1. Pt2ZrS2Se4 (Cm, monoclinic), 2D sheet, thickness of 4 layers: HSE06+D3 (remark: doubtful) ionization energy 6.08 eV